Computed values

S on As's site next to a vacancy of Ga in zinc-blende GaAs (F-43m) (charge -1, spin 1/2, about Cs symmetry, nucleus: As with 4 Ga at 2.45 to 2.47 Å, 4.16 Å from the atom with the most spin, mean of 2 alike) was studied in DD-PBE0 on HSE06 geometries (remark: the isotropic part lacks core polarization), where its isotropic ⁷⁵As hyperfine coupling a equals 7.50 MHz and its axial ⁷⁵As hyperfine coupling b (A∥ = a + 2b) equals 10.3 MHz.